Calculated properties

Calculations on tetragonal ordered GaAs0.25P0.5Sb0.25 [#82] with PET-OMat-S (machine-learned potential) yield a cell volume per atom of 24 Å³ per atom.

Calculations on tetragonal Mn2As [#129] (at the lattice parameters of Mn2Sb) with PBEsol+DMFT yield a max. long-lived d moment (PM state) of 3.705 μ_B and a max. d-shell μ_inst of 3.824 μ_B.

Calculations on rhombohedral ordered Mg0.5Zn0.5S0.75Te0.25 [#160] ((0001)-plane biaxial strain: +1.5%) with PBEsol+D3(BJ) yield a cell volume per atom of 23 Å³ per atom.

With BEEF-vdW, we obtain for SbB3As4 [P-4m2] a minimum optical phonon frequency ω_min at the Γ point (imaginary modes negative) of -78.06 1/cm.

Calculations on cubic ZrAg2In [#216] with HSE06 yield an electronic density of states near the Fermi level (within about 0.2 eV) of 0.420 states/eV per atom and a Fermi velocity averaged over the Fermi surface of 5.512 10⁵ m/s.

With PET-OMat-S (machine-learned potential), we obtain for orthorhombic MgVO3 [#63] ((100)-plane biaxial strain: +0.8%) an energy relative to the unstrained structure of 1.416 meV/atom and an average in-plane stress (tensile positive) of 1.934 GPa.

With PBEsol, we obtain for trigonal CoNiW2As4 [#164] (at the lattice parameters of CoNiW2P4) (remark: without LO-TO splitting) a highest phonon wavenumber at q = 0 (without LO–TO splitting) of 352 1/cm.

Calculations on rhombohedral Ga7AsSb6 [#160] with r2SCAN yield a cell volume per atom of 28 Å³ per atom.

Calculations on orthorhombic Pt5IrGe2Si [#38] with PBEsol yield an electronic density of states near the Fermi level (within about 0.2 eV) of 0.302 states/eV per atom, a G_VRH of 43.52 GPa, a Hill Young's modulus EH of 122.1 GPa, a ν_VRH of 0.403, a longitudinal wave speed cL in a polycrystal of 4.030 km s⁻¹ and a transverse sound velocity vt of the polycrystalline aggregate of 1.625 km s⁻¹.

With HSE12s, we obtain for TiInSn [Cmcm] (remark: doubtful: the k-mesh, or the interpolation on it, may be too coarse) an electronic density of states near the Fermi level (within about 0.2 eV) of 0.352 states/eV per atom.

Calculations on trigonal InAl2As2P [#156] with SevenNet-0 (machine-learned potential) yield a cell volume per atom of 24 Å³ per atom.

With OFR2, we obtain for Rb3Ag3Sb2 [R-3m] an electron effective mass of 0.32 m_0.

With PET-OMat-S (machine-learned potential), we obtain for hexagonal TaTiSi [#189] a G_VRH of 95.79 GPa, a Hill Young's modulus EH of 242.5 GPa, an elastic modulus C11 of 305.0 GPa, an elastic modulus C12 of 95.21 GPa, an elastic modulus C13 of 130.0 GPa and an elastic modulus C33 of 237.1 GPa.

Calculations on cubic ZrCu2Sn [#225] with HSE12 yield a B0 of 126 GPa.

Calculations on CaTiSiO5 [C2/c] with HSE06 yield a unit cell dimension a of 6.596 Å, a unit-cell edge length b of 8.680 Å, a lattice parameter c of 7.043 Å, a calculated density of 3.535 g/cc, an average nearest-neighbor distance of 1.767 Å and a ∠(a, c) of the conventional cell of 114.0 degrees. In the lab, it shows a density of 3.5 g/cm³ (titanite).

Calculations on triclinic ordered ScIn0.75Ga0.25O3 [#2] with r2SCAN yield a formation energy per atom of -2.8 eV/atom.

Calculations on ZrNiAl-type LaPdSn (uniaxially strained by +1.5% along [11-20]) with CHGNet 0.3.0 (machine-learned potential) yield an energy relative to the unstrained structure of 0.299 meV/atom and a uniaxial stress σ (positive in tension) of 0.290 GPa.

Calculations on YScSe2 [R3m] with PBEsol yield an elastic modulus C13 of 67.51 GPa, an elastic modulus C33 of 146.2 GPa, an elastic modulus C44 of 69.68 GPa, an intraband plasma frequency ωp (isotropic average) of 2.008 eV, an ωp (basal plane) of 2.161 eV and a ρ0λ averaged over transport directions of 43.80 10⁻¹⁶ Ω m².

With M08-SO, we obtain for SrAg2S2 [I41/amd] (+2% uniaxial strain along [110]) a calculated minimum direct band gap of 4.775 eV.

With r2SCAN, we obtain for cubic CrAg3S4 [#215] (at the lattice parameters of CrAg3Se4) a magnetic moment per atom of 0.2 Bohr magnetons per atom.

With r2SCAN, we obtain for hexagonal HfSe [#194] a calculated E_gap of 0.0 eV.

With HSE06, we obtain for orthorhombic RhPt5 [#65] ((010)-plane biaxial strain: -1.5%) an electronic density of states near the Fermi level (within about 0.2 eV) of 1.246 states/eV per atom, an energy relative to the unstrained structure of 6.880 meV/atom and an average in-plane stress (tensile positive) of -5.145 GPa.

Calculations on monoclinic Ti4Co7Ni [#10] (at p = 5 GPa) with r2SCAN (remark: without LO-TO splitting) yield a highest phonon wavenumber at q = 0 (without LO–TO splitting) of 406 1/cm.

With HSE06, we obtain for tetragonal Na2RaSiS4 [#121] a calculated minimum direct band gap of 4.087 eV.